When a free-standing 1.78 nm thick (10-10) film of Ta$_{2}$N [P$\bar{3}$m1] (20 atomic planes, both surfaces truncated at the Ta plane 0.89 Å above the next Ta plane) is calculated with RPBE on rescaled r2SCAN geometries (remark: not checked against measurements), the excess energy over the bulk crystal (0 K, surplus atoms referred to Ta metal) is 0.234 eV/atom and the excess energy per nominal surface area (0 K, surplus atoms referred to Ta metal) is 2.45 J/m².
We ran PBEsol on rescaled r2SCAN geometries on a free-standing 1.03 nm thick (100) film of OsSi [Pm$\bar{3}$m] (7-layer slab, Si-terminated on both sides) (remark: not checked against measurements) and found that its excess energy over the bulk crystal (0 K, surplus atoms referred to diamond Si) is 0.342 eV/atom and its excess energy per nominal surface area (0 K, surplus atoms referred to diamond Si) is 2.22 J/m².
When a free-standing 2.3 nm diameter [110] nanowire of Au [Fm$\bar{3}$m] (periodic cell containing 69 atoms) is calculated with RPBE on rescaled r2SCAN geometries (remark: not checked against measurements), the excess energy over the bulk crystal (0 K) is 0.117 eV/atom and the excess energy per nominal surface area (0 K) is 0.59 J/m².
When a free-standing 0.61 nm diameter [0001] nanowire of Cu2Al3 [P-3m1] (10 atoms per repeat, as Al6Cu4) is calculated with RPBE on rescaled r2SCAN geometries (remark: not checked against measurements; partly reconstructed from the ideal cut), the excess energy over the bulk crystal (0 K) is 0.716 eV/atom and the excess energy per nominal surface area (0 K) is 1.16 J/m².
We ran PBEsol on rescaled r2SCAN geometries on a free-standing 1.49 nm diameter [100] nanowire of Al3Hf [I4/mmm] (D022 structure, 40 atoms per repeat, as Al30Hf10) (remark: not checked against measurements; partly reconstructed from the ideal cut) and found that its excess energy over the bulk crystal (0 K) is 0.603 eV/atom and its excess energy per nominal surface area (0 K) is 2.12 J/m².
We ran r²SCAN on a free-standing 0.73 nm thick (001) film of HfSi$_{2}$ [Cmcm] (number of atomic layers N = 4) (remark: not checked against measurements) and found that its excess energy over the bulk crystal (0 K) is 0.439 eV/atom and its excess energy per nominal surface area (0 K) is 1.58 J/m².
When a free-standing 1.91 nm thick (110) film of ZrSi$_{2}$ [Cmcm] (32 atomic planes, both surfaces truncated at the Si plane 0.37 Å above the next Si plane) is calculated with PBEsol on rescaled r2SCAN geometries (remark: not checked against measurements), the excess energy over the bulk crystal (0 K, surplus atoms referred to diamond Si) is 0.191 eV/atom and the excess energy per nominal surface area (0 K, surplus atoms referred to diamond Si) is 1.77 J/m².
When a free-standing 0.83 nm thick (10-10) film of Al3Ir [P63/mmc] (7 atomic layers, both faces Al-terminated) is calculated with r²SCAN (remark: not checked against measurements), the excess energy over the bulk crystal (0 K, surplus atoms referred to Al metal) is 0.356 eV/atom and the excess energy per nominal surface area (0 K, surplus atoms referred to Al metal) is 1.55 J/m².
When a free-standing 2.98 nm thick (10-10) film of Co [P6$_{3}$/mmc] (28-atomic-layer slab, Co-terminated on both sides with an unrelaxed first interlayer spacing of 0.71 Å) is calculated with RPBE on rescaled PBEsol geometries (remark: not checked against measurements), the excess energy over the bulk crystal (0 K) is 0.091 eV/atom and the excess energy per nominal surface area (0 K) is 2.00 J/m².
We ran RPBE on rescaled r2SCAN geometries on a free-standing 0.56 nm diameter [110] nanowire of Al3Zr [I4/mmm] (D023 structure, 8 atoms per repeat, as Al6Zr2) (remark: not checked against measurements; partly reconstructed from the ideal cut) and found that its excess energy over the bulk crystal (0 K) is 1.189 eV/atom and its excess energy per nominal surface area (0 K) is 1.51 J/m².
When a free-standing 1.46 nm diameter [110] nanowire of PtAl2 [Fm-3m] (41 atoms per repeat, as Al27Pt14) is calculated with r²SCAN (remark: not checked against measurements), the excess energy over the bulk crystal (0 K, surplus atoms referred to Pt metal) is 0.420 eV/atom and the excess energy per nominal surface area (0 K, surplus atoms referred to Pt metal) is 1.44 J/m².
We ran RPBE on rescaled r2SCAN geometries on a free-standing 1.16 nm thick (111) film of TaC [Fm$\bar{3}$m] (9-layer slab, Ta-terminated on both sides) (remark: not checked against measurements) and found that its excess energy over the bulk crystal (0 K, surplus atoms referred to Ta metal) is 0.215 eV/atom and its excess energy per nominal surface area (0 K, surplus atoms referred to Ta metal) is 1.77 J/m².